Q: What does r2SCAN give for the (11-20) surface of SrRh2O6 [P-31m] (5.2 Å film)?
A: The surface energy is 1.00 J m-2.

Task: estimate the HSE06 result for a FeSeS(001) slab [P2_13, #198] (11.0 Å thick).
Answer: surface energy 0.92 J m-2